According to HSE06, the (Li(Ga) + Mg(Ga)) complex in GaN (gallium nitride) (charge-state-specific ground-state geometry) (remark: the pair may not be bound; not checked against measurements) has a lowest principal value of the elastic dipole (positive if it expands the crystal) (charge -3, Fermi level at the valence band top) of 6.0 eV, a middle principal value of the elastic dipole (positive if it expands the crystal) (charge -3, Fermi level at the valence band top) of 6.4 eV and a highest principal value of the elastic dipole (positive if it expands the crystal) (charge -3, Fermi level at the valence band top) of 9.7 eV.
At the DD-r²SCAN level, the (C(Si) + Te(Si)) complex in Si (silicon) (charge-state-specific ground-state geometry) shows a lowest principal value of the elastic dipole (positive if it expands the crystal) (charge 0) of -11.0 eV, a middle principal value of the elastic dipole (positive if it expands the crystal) (charge 0) of -11.0 eV and a highest principal value of the elastic dipole (positive if it expands the crystal) (charge 0) of 8.8 eV.
According to DD-r²SCAN, the (Zr(Si) + Zr(Si)) complex in alpha-quartz silica in P3221 (charge-state-specific ground-state geometry) (remark: the supercell may bias an open shell's anisotropy; depends on the cell's size; not checked against measurements) has a lowest principal value of the elastic dipole (positive if it expands the crystal) (charge +1, Fermi level at the valence band top) of -5.6 eV, a middle principal value of the elastic dipole (positive if it expands the crystal) (charge +1, Fermi level at the valence band top) of 3.6 eV and a highest principal value of the elastic dipole (positive if it expands the crystal) (charge +1, Fermi level at the valence band top) of 14.9 eV.
According to HSE06, the (Al(Si) + Mg(Si)) complex in 4H-silicon carbide (charge-state-specific ground-state geometry) (remark: the pair may not be bound; not checked against measurements) has a lowest principal value of the elastic dipole (positive if it expands the crystal) (charge -2, Fermi level at the valence band top) of 12.5 eV, a middle principal value of the elastic dipole (positive if it expands the crystal) (charge -2, Fermi level at the valence band top) of 17.0 eV and a highest principal value of the elastic dipole (positive if it expands the crystal) (charge -2, Fermi level at the valence band top) of 21.1 eV.
At the r²SCAN level, the (La(Hf) + Li(i)) complex in monoclinic hafnia in P21/c (charge-state-specific ground-state geometry) (remark: the supercell may bias an open shell's anisotropy; not checked against measurements) shows a lowest principal value of the elastic dipole (positive if it expands the crystal) (charge +1, Fermi level at the valence band top) of 17.1 eV, a middle principal value of the elastic dipole (positive if it expands the crystal) (charge +1, Fermi level at the valence band top) of 25.9 eV and a highest principal value of the elastic dipole (positive if it expands the crystal) (charge +1, Fermi level at the valence band top) of 33.4 eV.
At the r²SCAN level, Mg on Al's site next to N on O's site in theta-Al2O3 in C2/m (in its lowest form at each charge) (remark: the supercell may bias an open shell's anisotropy; not checked against measurements) shows a lowest principal value of the elastic dipole (positive if it expands the crystal) (charge +1, Fermi level at the valence band top) of 1.4 eV, a middle principal value of the elastic dipole (positive if it expands the crystal) (charge +1, Fermi level at the valence band top) of 16.0 eV and a highest principal value of the elastic dipole (positive if it expands the crystal) (charge +1, Fermi level at the valence band top) of 17.0 eV.
At the r²SCAN level, the (Ga(Mg) + Ga(Mg)) complex in MgO (magnesium oxide) (charge-state-specific ground-state geometry) (remark: not checked against measurements) shows a lowest principal value of the elastic dipole (positive if it expands the crystal) (charge 0) of 10.8 eV, a middle principal value of the elastic dipole (positive if it expands the crystal) (charge 0) of 12.9 eV and a highest principal value of the elastic dipole (positive if it expands the crystal) (charge 0) of 14.6 eV.